Computed values

Gd₃Ni₂Hg₂ in #65, Mössbauer hyperfine parameters of 155Gd / r²SCAN / mean isomer shift against a source in SmPd3 0.25 mm/s